DFT results

HSE run on Mg3ZnO4 (space group Pmn21) finished: calculated Eg (direct) = 4.51 eV, D_calc = 3.55 g/cm³, E_hull (compound itself excluded from the hull) = 65 meV atom⁻¹
Slack's formula on r²SCAN+U's elastic constants run on MnO6SbV (space group Pbcn) finished: phonon thermal conductivity at room temperature (Slack model) = 4.0 W/(m K)
r²SCAN run on Ag3ZnIn intermetallic (space group P-1), (010) slab finished: surface energy γ = 0.73 J/m^2
r²SCAN+U run on F5Mn3O (space group C2/m) finished: maximum atomic magnetic moment μ_max = 4.25 μB, magnetic polarization J = 0.00 T, energy of the lowest non-ferromagnetic order relative to the ferromagnetic state = -13 meV per magnetic atom
HSE06 with independent particles, at long wavelengths run on rubidium samarium copper sulfide RbSm2CuS4 (space group Cmcm), wavelength: 225 finished: zero-frequency refractive index n(0) from HSE06 bands in the IPA = 2.32, zero-frequency IPA birefringence from the HSE06 band structure = 0.101
r²SCAN run on titanium gold oxide Ti3AuO (space group Pm-3m) finished: cell volume per atom = 13.9 Å^3/atom
r²SCAN run on tungsten manganese boride W3MnB4 (space group Pmm2) finished: B0 = 318 GPa
r²SCAN run on TiNbAl2Ge2 (space group Amm2) finished: cell volume per atom = 16.1 Å^3/atom